DFT results

MoNi4Pd2Zn (space group P-4m2) was studied in DFT-PBEsol, where its electronic DOS in a window of about ±0.4 eV centered on the Fermi energy equals 0.716 states/eV per atom and its formation energy referenced to the P4/mmm phases of MoPd6Zn and MoNi6Zn equals 32.73 meV per atom.